Computed values

[PET-OMat-S (machine-learned potential)] AgAl2Co [Fm-3m, #225]: wavenumber of the lowest-lying optical phonon at the Brillouin zone centre (negative if imaginary) = 123.3 cm⁻¹
[DFT-PBEsol] ScAsTe [P4/nmm]: wavenumber of the lowest-lying optical phonon at the Brillouin zone centre (negative if imaginary) = 71.13 cm⁻¹
[DFT-PBEsol] BaCu2In [P63/mmc, #194]: wavenumber of the lowest-lying optical phonon at the Brillouin zone centre (negative if imaginary) = 34.18 cm⁻¹
[PET-MAD-S 1.6 (machine-learned potential)] ZrPd5Ag2 [I4/mmm]: wavenumber of the lowest-lying optical phonon at the Brillouin zone centre (negative if imaginary) = 94.36 cm⁻¹
[SevenNet-0 (machine-learned potential)] CHfSiZr [P4/mmm, #123]: wavenumber of the lowest-lying optical phonon at the Brillouin zone centre (negative if imaginary) = -169.7 cm⁻¹
[PET-OMat-S (machine-learned potential)] HfPd5Sc4 [P4/mmm, #123]: wavenumber of the lowest-lying optical phonon at the Brillouin zone centre (negative if imaginary) = 40.04 cm⁻¹
[MACE-MPA-0 (machine-learned potential)] CuNiTe [F-43m, #216]: wavenumber of the lowest-lying optical phonon at the Brillouin zone centre (negative if imaginary) = 108.5 cm⁻¹
[DFT-PBEsol] AlInScY [F-43m, #216]: wavenumber of the lowest-lying optical phonon at the Brillouin zone centre (negative if imaginary) = 153.6 cm⁻¹
[DFT-PBEsol] Co2Ga2Ge [P-3m1, #164]: wavenumber of the lowest-lying optical phonon at the Brillouin zone centre (negative if imaginary) = 143.3 cm⁻¹
[DFT-PBEsol] Y3Zn2Ga [P-3m1]: wavenumber of the lowest-lying optical phonon at the Brillouin zone centre (negative if imaginary) = 86.32 cm⁻¹
[DFT-PBEsol] Ru5SiTi4 [P4/mmm, #123]: wavenumber of the lowest-lying optical phonon at the Brillouin zone centre (negative if imaginary) = 69.72 cm⁻¹
[MACE-MPA-0 (machine-learned potential)] Cl6CsMnV [P312, #149]: wavenumber of the lowest-lying optical phonon at the Brillouin zone centre (negative if imaginary) = 42.59 cm⁻¹
[DFT-PBEsol] AgAu6Sn8 [R-3, #148]: wavenumber of the lowest-lying optical phonon at the Brillouin zone centre (negative if imaginary) = 18.95 cm⁻¹
[DFT-PBEsol] AlRu2W [P4/mmm, #123]: wavenumber of the lowest-lying optical phonon at the Brillouin zone centre (negative if imaginary) = 173.9 cm⁻¹
[MACE-MPA-0 (machine-learned potential)] Al2C2La [P-3m1, #164]: wavenumber of the lowest-lying optical phonon at the Brillouin zone centre (negative if imaginary) = 119.9 cm⁻¹
[EAM (force field)] Cu7Ni3 [C2/m, #12]: wavenumber of the lowest-lying optical phonon at the Brillouin zone centre (negative if imaginary) = 95.65 cm⁻¹
[EAM (force field)] CoCu4Pt [P-3m1, #164]: wavenumber of the lowest-lying optical phonon at the Brillouin zone centre (negative if imaginary) = 41.16 cm⁻¹
[PET-OMAD-S (machine-learned potential)] Ga3Ge2RuY3 [P-62m, #189]: wavenumber of the lowest-lying optical phonon at the Brillouin zone centre (negative if imaginary) = 113.5 cm⁻¹
[PET-OMat-S (machine-learned potential)] Co2Fe3Pd [P4/mmm, #123]: wavenumber of the lowest-lying optical phonon at the Brillouin zone centre (negative if imaginary) = 91.07 cm⁻¹
[PET-MAD-S 1.6 (machine-learned potential)] ZrMoN2 [Pnma]: wavenumber of the lowest-lying optical phonon at the Brillouin zone centre (negative if imaginary) = 117.7 cm⁻¹
[DFT-r2SCAN] CoFeMnPd [P4mm, #99] (remark: doubtful: it relaxed to a cell whose proportions differ from the given one's by over 8%): wavenumber of the lowest-lying optical phonon at the Brillouin zone centre (negative if imaginary) = 138.9 cm⁻¹
[DFT-PBEsol] La3Ga2Ge4 [C2/m]: wavenumber of the lowest-lying optical phonon at the Brillouin zone centre (negative if imaginary) = 58.42 cm⁻¹
[PET-MAD-S 1.6 (machine-learned potential)] AuIn4Sb [R-3m]: wavenumber of the lowest-lying optical phonon at the Brillouin zone centre (negative if imaginary) = 16.32 cm⁻¹
[MACE-MPA-0 (machine-learned potential)] Ba2O8Sn3 [C2/m, #12]: wavenumber of the lowest-lying optical phonon at the Brillouin zone centre (negative if imaginary) = 89.42 cm⁻¹